Crystal & Space group & System & Functional & Remark & Result \\
\hline
Bi$_{3}$Ga$_{4}$N & Pm$\bar{3}$m & - & DFT (LDA) & - & density of states within about 0.2 eV of the Fermi energy 0.561 states/eV per atom \\
BiIn$_{4}$Se$_{3}$ & I4/mmm & on the lattice of In4BiTe3 & DFT (PBEsol) & - & density of states within about 0.2 eV of the Fermi energy 0.436 states/eV per atom \\
Pt$_{3}$Si & C2/m & +1.5% biaxial strain in the (001) plane & DFT (r2SCAN) & - & density of states within about 0.2 eV of the Fermi energy 0.201 states/eV per atom; E(ε) − E(0) 5.393 meV per atom; half-trace of the in-plane stress tensor (compression negative) 3.782 GPa \\
Rh$_{2}$BaS$_{6}$ & P$\bar{3}$1m & - & hybrid DFT (HSE06) & - & density of states within about 0.2 eV of the Fermi energy 0.314 states/eV per atom \\
FeMoV$_{6}$ & P4/mmm & - & LAK & - & density of states within about 0.2 eV of the Fermi energy 1.005 states/eV per atom \\
SnCrSrBaO$_{6}$ & F$\bar{4}$3m & - & SCAN & - & density of states within about 0.2 eV of the Fermi energy 0.485 states/eV per atom; spin polarization near the Fermi level 100 %; maximum site-projected spin moment 2.007 Bohr magnetons \\
TaGe & F$\bar{4}$3m & - & hybrid DFT (HSE06) & - & density of states within about 0.2 eV of the Fermi energy 0.496 states/eV per atom; average Fermi velocity 5.743 10⁵ m/s \\
Ga$_{3}$Pd$_{4}$La$_{2}$Si & P$\bar{4}$m2 & - & MS-PBEl & doubtful & density of states within about 0.2 eV of the Fermi energy 0.559 states/eV per atom \\
Pt3SeS3Te2 & P3m1 & - & SCAN & - & density of states within about 0.2 eV of the Fermi energy 0.222 states/eV per atom \\
ScLaRu2O6 & C2/m & - & DFT (PBEsol) & - & density of states within about 0.2 eV of the Fermi energy 0.485 states/eV per atom \\
Ga$_{3}$Pd$_{2}$ & P6$_{3}$/mmc & on the lattice of Pd2Sn3 & optB88-vdW & doubtful & density of states within about 0.2 eV of the Fermi energy 0.483 states/eV per atom \\
GaIn$_{2}$Te$_{2}$S & P4mm & at 2 GPa & rev-vdW-DF2 & - & density of states within about 0.2 eV of the Fermi energy 0.376 states/eV per atom \\
Al$_{2}$PtRh & Fm$\bar{3}$m & - & DFT (r2SCAN) & - & density of states within about 0.2 eV of the Fermi energy 0.620 states/eV per atom; average Fermi velocity 5.083 10⁵ m/s \\
AgCu$_{3}$ & I4/mmm & - & mBEEF & - & density of states within about 0.2 eV of the Fermi energy 0.282 states/eV per atom; average Fermi velocity 11.23 10⁵ m/s \\
A-site-ordered Mn$_{2}$NdBaO$_{6}$ & - & - & OFR2 & doubtful: the cell isn't fully relaxed & density of states within about 0.2 eV of the Fermi energy 0.128 states/eV per atom; spin polarization near the Fermi level 98.88 %; maximum site-projected spin moment 3.188 Bohr magnetons \\
Al$_{5}$Ni$_{4}$Cu & P3m1 & at 2 GPa & DFT (r2SCAN) & - & density of states within about 0.2 eV of the Fermi energy 0.488 states/eV per atom \\
Sn$_{3}$Pu & Pm$\bar{3}$m & - & HISS & not the ground state & density of states within about 0.2 eV of the Fermi energy 0.742 states/eV per atom; spin polarization near the Fermi level 42.66 %; maximum site-projected spin moment 5.102 Bohr magnetons \\
Zr$_{2}$Hf$_{2}$C$_{3}$O & R$\bar{3}$m & at 10 GPa & DFT (PBEsol) & - & density of states within about 0.2 eV of the Fermi energy 0.286 states/eV per atom \\
Al$_{3}$Ni$_{2}$Ru & P$\bar{3}$m1 & - & hybrid DFT (HSE06) & - & density of states within about 0.2 eV of the Fermi energy 0.351 states/eV per atom; elastic stiffness constant C$_{11}$ 296.7 GPa; elastic stiffness constant C$_{12}$ 159.3 GPa; elastic stiffness constant C$_{13}$ 104.3 GPa; elastic stiffness constant C$_{33}$ 358.2 GPa; elastic stiffness constant C$_{44}$ -28.22 GPa \\
Nb$_{3}$Si$_{2}$ & P4/mbm & -0.8% biaxial strain in the (100) plane & WC & - & density of states within about 0.2 eV of the Fermi energy 0.696 states/eV per atom \\
Pt$_{3}$Zr$_{2}$ & Immm & on the lattice of Nb2Pt3 & DFT (r2SCAN) & - & density of states within about 0.2 eV of the Fermi energy 0.704 states/eV per atom \\
FeScC$_{2}$ & Amm2 & +1.6% biaxial strain in the (001) plane, other dimensions held & HISS & - & density of states within about 0.2 eV of the Fermi energy 0.252 states/eV per atom; spin polarization near the Fermi level -44.61 %; maximum site-projected spin moment 2.156 Bohr magnetons \\
VTa$_{4}$C$_{4}$ & I4/m & - & DFT (PBEsol) & - & density of states within about 0.2 eV of the Fermi energy 0.390 states/eV per atom \\
InZn$_{2}$Sb$_{2}$ & I4/mmm & - & HSE12s & - & density of states within about 0.2 eV of the Fermi energy 0.299 states/eV per atom \\